formula  space group  method  result
BaIr5Si3  Cmcm  r2SCAN  resistivity × MFP, worst axis 41.3 ×10⁻¹⁶ Ω m²
TiVO4  No. 12  r²SCAN+U  density-of-states mass of conduction electrons 13 mₑ; N_c at room temperature 1.2e+21 cm^-3; gap to the next-higher conduction band in the same spin channel 0.01 eV; separation between E_c↑ and E_c↓ 0.36 eV; effective hole mass 4.5 mₑ; effective hole mass for density of states calculations 5.7 mₑ
Ba2Zn2In  Immm  r2SCAN  magnitude of e²qQ/h at the Zn site 13.7 MHz; Zn NQR frequency ν_NQR (highest line) 3.68 MHz; V_zz at the In nucleus 4.28 ×10²¹ V/m²; EFG asymmetry parameter η at the In site 0.07; magnitude of e²qQ/h at the In site 80.0 MHz; In NQR frequency ν_NQR (highest line) 13.3 MHz
NbSeS  No. 186  r²SCAN+rVV10  mean Bader effective charge Q_B of Nb 1.63 e; mean Bader effective charge Q_B of Se -0.72 e; mean Bader effective charge Q_B of S -0.91 e
KTl2CrF6  No. 225  r²SCAN+U  μ_Cr 2.40 μB
Sc4CoCu3  P4/mmm  r2SCAN  net magnetization 0.07 μ_B/atom
BaCaAuN  No. 63  r2SCAN  energy above the hull (EAH) 0.0 meV per atom; cohesive energy (E_coh) 3.93 eV atom⁻¹; ρ 6.80 g/cm^3; spin-orbit-corrected formation energy per atom -0.830 eV atom⁻¹
BiTa3(PO4)6  No. 146  r2SCAN  mean Bader effective charge Q_B of Bi 2.24 e; mean Bader effective charge Q_B of Ta 3.17 e; mean Bader effective charge Q_B of P 3.91 e; mean Bader effective charge Q_B of O -1.47 e
La8NiGa2  No. 12  r2SCAN  L* value 84; a* value -1; CIELAB b* 1; CIELAB chroma 1
CuAlIBr3  No. 1  r²SCAN+rVV10 shifted to the HSE06 gap  E_onset (direct absorption, α = 1/μm) 4.21 eV; calculated absorption threshold measured from the band-gap energy 0.14 eV; E_onset (direct absorption, α = 10/μm) 5.02 eV; direct-transition absorption coefficient α(589 nm) 0.00 per μm; ideal PCE at 0.5 μm absorber thickness (direct transitions only) 0.0 %
NaAgTeSe3  No. 11  r²SCAN+rVV10  energy above the hull (EAH) 64 meV per atom; cohesive energy (E_coh) 2.84 eV atom⁻¹; ρ 5.27 g/cm^3; spin-orbit-corrected formation energy per atom -0.347 eV atom⁻¹
Cr2(PO4)I  P21/c  r²SCAN+U  V_zz at the P nucleus -2.49 ×10²¹ V/m²; EFG asymmetry parameter η at the P site 0.09; V_zz at the I nucleus 15.7 ×10²¹ V/m²; EFG asymmetry parameter η at the I site 0.84; magnitude of e²qQ/h at the I site 261 MHz; I NQR frequency ν_NQR (highest line) 70.8 MHz
Ca2Cr2O7  No. 2  r²SCAN+U shifted to the HSE06 gap  refractive index at 589 nm at 42° to the c axis 1.95; n (λ = 589 nm, E at 37° to a) 2.25; refractive index at 589 nm at 56° to the c axis 2.25
La6IrAg5  No. 65  r2SCAN  absorptive part of the interband relative permittivity at 0.5 eV 73; absorptive part of the interband relative permittivity at 0.75 eV 40; absorptive part of the interband relative permittivity at 1 eV 22; absorptive part of the interband relative permittivity at 1.25 eV 17; absorptive part of the interband relative permittivity at 1.5 eV 13; absorptive part of the interband relative permittivity at 2 eV 15
Na2PrHoSe4  No. 10  r²SCAN+rVV10  m_e* along b 0.43 mₑ; effective mass of electrons at an angle of 8° to the normal of the (100) plane 0.49 mₑ; m_e* (8° from [001]) 0.73 mₑ
K4(O2)6Br  Im-3  r2SCAN  valence band edge splitting ΔE_v between spin channels 0.01 eV; opposite-spin CBM relative to the overall CBM 0.09 eV
NiRuIr  No. 40  r2SCAN  absorptive part of the interband relative permittivity at 0.5 eV 140; absorptive part of the interband relative permittivity at 0.75 eV 94; absorptive part of the interband relative permittivity at 1 eV 88; absorptive part of the interband relative permittivity at 1.25 eV 71; absorptive part of the interband relative permittivity at 1.5 eV 60; absorptive part of the interband relative permittivity at 2 eV 41
Ba5SnTe6  C2/m  r²SCAN+rVV10  formation energy -1.77 eV atom⁻¹
Fr4KP4  No. 8  r²SCAN+rVV10  ΔE to next VB (same spin) 0.56 eV
Rh2Ir7Pt  No. 2  r2SCAN  mean interband ε″ (800–2500 nm) 71
bloedite-type Na2Fe(SO4)2·4H2O  -  r²SCAN+U shifted to the HSE06 gap  E_onset (direct absorption, α = 1/μm) 6.29 eV; calculated absorption threshold measured from the band-gap energy 1.94 eV; E_onset (direct absorption, α = 10/μm) 7.27 eV; direct-transition absorption coefficient α(589 nm) 0.00 per μm; ideal PCE at 0.5 μm absorber thickness (direct transitions only) 0.0 %
Ni5AuZn6  Cmmm  r2SCAN  formation energy -0.23 eV atom⁻¹
CuPtCrO6  No. 15  r²SCAN+U  oxygen 2p occupation number per atom 4.8; occupied O 2p band centre relative to E_F -3.80 eV
Y5BiSb4  No. 71  r²SCAN+rVV10  L* value 69; a* value 0.00; CIELAB b* 0.00; CIELAB chroma 1